Simulation summary

* cubic titanium nitride (TiN) (Fm3̄m), Pt dopant on a Ti site, rich limits set by the pure elements or spontaneous vacancies, ignoring other compounds: PBEsol on r2SCAN geometries (remark: not checked against measurements) solution energy of Pt under Ti-rich conditions, relative to bulk Pt 6.52 eV, solution energy of Pt under N-rich conditions, relative to bulk Pt 3.98 eV
* extra Rh atom in organosilicate glass (SiCOH) with one methyl group to each Si, charge -1, Fermi level at mid-gap, mean over cells' lowest sites: DD-PBE0 on r2SCAN geometries (remark: not checked against measurements; the glass is a bond-switching model) E_sol (ref. free Rh atom) 1.29 eV
* Al interstitial defect in hydrogenated a-C with 36 at.% H, charge +1, Fermi level at mid-gap, mean over cells' lowest sites: DD-PBE0 on r2SCAN geometries (remark: not checked against measurements; the glass is a bond-switching model; the glass settled further in some cells; charge or spin leaves the guest in some cells; an electronic state is unsure) E_sol (ref. free Al atom) -1.19 eV
* hexagonal tantalum nitride (TaN) (P6̄m2), interstitial Cu: optB86b-vdW on r2SCAN geometries (remark: not checked against measurements) solution energy of Cu relative to bulk Cu 7.69 eV
* interstitial Sb atom in organosilicate glass (SiCOH) with 25% CH₂ bridges, charge +2, Fermi level at mid-gap, mean over cells' lowest sites: r2SCAN (remark: not checked against measurements; the glass is a bond-switching model) solution energy relative to bulk Sb 6.02 eV, E_sol (ref. free Sb atom) 3.48 eV
* tetragonal titanium trialuminide (TiAl₃) (I4/mmm), La dopant on an Al site, the lowest of the inequivalent sites: r2SCAN (remark: not checked against measurements) solution energy of La relative to bulk La and bulk Al 2.54 eV
* tetragonal N₅Ta₄ (I4/m), Al dopant on a Ta site: RPBE on r2SCAN geometries (remark: not checked against measurements) solution energy of Al relative to bulk Al and bulk Ta 0.48 eV
* extra Zn atom in amorphous sp²-bonded BN, charge +2, Fermi level at mid-gap, mean over cells' lowest sites: DD-PBE0 on r2SCAN geometries (remark: not checked against measurements; the glass is a bond-switching model; the glass settled further in some cells) E_sol (ref. free Zn atom) -0.12 eV
* added Ga atom in a-SiN:H (H content 20 at.%), charge +1, Fermi level at mid-gap, mean over cells' lowest sites: r2SCAN (remark: not checked against measurements; the glass is a bond-switching model; the guest binds to a flaw of the glass in some cells) solution energy relative to bulk Ga 1.24 eV, E_sol (ref. free Ga atom) -1.60 eV
* RuSi (Pm-3m), S trapped at a vacancy of Si, S next to 8 Ru and 5 Si, including the vacancy's formation, S taken from S2 gas, removed Si referred to the pure element: RPBE on rescaled r2SCAN geometries (remark: not checked against measurements) heat of solution without zero-point correction 2.01 eV, solution energy including r2SCAN zero-point energy 2.03 eV
* an extra Li atom in organosilicate glass (SiCOH) with CH2 as a quarter of its bridges, charge +1, Fermi level at mid-gap, mean over cells' lowest sites: PBEsol on r2SCAN geometries (remark: not checked against measurements; the glass is a bond-switching model) solution energy relative to bulk Li -1.06 eV, E_sol (ref. free Li atom) -2.73 eV
* tetragonal copper dialuminide (CuAl₂) (I4/mcm), Br bound to the Al vacancy, Br next to 6 Al and 4 Cu, including the vacancy's formation, Br taken from Br2 gas, removed Al referred to the pure element: r2SCAN (remark: not checked against measurements) heat of solution without zero-point correction 1.88 eV, dissolution energy including zero-point vibrational energy 1.89 eV
* cubic scandium trialuminide (Al₃Sc) (Pm3̄m), Si dopant on an Al site, rich limits set by the pure elements or spontaneous vacancies, ignoring other compounds: r2SCAN (remark: not checked against measurements) solution energy of Si under Al-rich conditions, relative to bulk Si 0.41 eV, solution energy of Si under Sc-rich conditions, relative to bulk Si -0.24 eV
* silicon (amorphous, hydrogenated, 10 at.% H, cell formula H₁₂Si₁₀₈), one NO molecule, at one cell's lowest site, centred 2.22 Å from the nearest atom of the undisturbed glass, closest contact N to H 2.40 Å: rev-vdW-DF2 on r2SCAN+rVV10 geometries (remark: not checked against measurements; a learned potential made the glass; the search can miss sites where the gas takes an electron or reacts; for the intact gas, which may also react with the glass) gas insertion energy E_ins (w.r.t. the free gas, negative for binding) -0.16 eV
* Ti2N (P42/mnm), interstitial Ru: RPBE on r2SCAN geometries (remark: not checked against measurements; a lower, disordered structure isn't counted) solution energy of Ru relative to bulk Ru 4.33 eV
* cubic hafnium nitride (HfN) (Fm3̄m), interstitial W: PBEsol on r2SCAN geometries (remark: not checked against measurements) solution energy of W relative to bulk W 11.69 eV
* added Co atom in a-SiN:H (H content 20 at.%), charge +1, Fermi level at mid-gap, mean over cells' lowest sites: r2SCAN (remark: not checked against measurements; the glass is a bond-switching model; the glass settled further in some cells) solution energy relative to bulk Co 1.80 eV, E_sol (ref. free Co atom) -2.82 eV
* cubic ruthenium aluminide (RuAl) (Pm3̄m), P bound to the Al vacancy, P next to 8 Ru and 6 Al, including the vacancy's formation, P taken from P2 gas, removed Al referred to the pure element: r2SCAN (remark: not checked against measurements) heat of solution without zero-point correction -1.11 eV, dissolution energy including zero-point vibrational energy -1.09 eV
* hexagonal titanium diboride (TiB₂) (P6/mmm), interstitial Al: r2SCAN (remark: not checked against measurements; may not be converged with the cell's size; it pushes an atom of B off its site) solution energy of Al relative to bulk Al 9.58 eV
* interstitial Ga in PSG, P/Si = 0.125, charge +2, Fermi level at mid-gap, mean over cells' lowest sites: DD-PBE0 on r2SCAN geometries (remark: not checked against measurements; the glass is a bond-switching model) E_sol (ref. free Ga atom) -0.87 eV
* SiO₂ glass, one triplet O2 molecule, at one cell's lowest site, centred 3.03 Å from the nearest atom of the undisturbed glass, closest contact O to O 3.00 Å: r2SCAN on r2SCAN+rVV10 geometries (remark: not checked against measurements; a learned potential made the glass; the search can miss sites where the gas takes an electron or reacts) gas insertion energy E_ins (w.r.t. the free gas, negative for binding) -0.07 eV
* hexagonal titanium (Ti) (P6₃/mmc), bound vacancy–fluorine pair, F next to 5 Ti, including the vacancy's formation, F taken from F2 gas: PBEsol on rescaled r2SCAN geometries (remark: not checked against measurements) heat of solution without zero-point correction -1.98 eV, solution energy including r2SCAN zero-point energy -1.95 eV
* a-BN (sp²), one Ar atom, at one cell's lowest site, centred 2.79 Å from the nearest atom of the undisturbed glass, closest contact Ar to N 2.97 Å: rev-vdW-DF2 on r2SCAN+rVV10 geometries (remark: not checked against measurements; the glass is a bond-switching model) gas insertion energy E_ins (w.r.t. the free gas, negative for binding) 0.12 eV
* TaSi2 (P6222), interstitial Ag: optB86b-vdW on r2SCAN geometries (remark: not checked against measurements) solution energy of Ag relative to bulk Ag 5.30 eV